Computed values

When O-vacancy defect near the interface of an amorphous Al2O3 film on amorphous In3GaZn2O8 (layer: amorphous In3GaZn2O8, distance from interface 1: 6.8 Å, bonded atoms: 1 Ga + 1 In + 2 Zn) is calculated with r2SCAN (remark: one site in one model; one charge is only metastable; the glass itself may hold the carrier; includes a wider rearrangement of the stack; not converged with the cell's size; an unsure charge correction; a lower structure may be missing; the same calculation in HSE06 missed its lab check), the transition level above valence band of amorphous In3GaZn2O8 (+2/+1) is 1.32 eV and the transition level above valence band of amorphous In3GaZn2O8 (+2/0) is 1.34 eV.

When O vacancy with added H near the amorphous HfO2/amorphous In3GaZn2O8 interface (5.1 angstroms inside the HfO2 (amorphous) from interface 1) is calculated with HSE06 (remark: one site in one model; one charge is only metastable; the passivant doesn't stay bonded at the defect; this method missed its lab check), the transition level above valence band of amorphous In3GaZn2O8 (+3/+1) is 2.48 eV.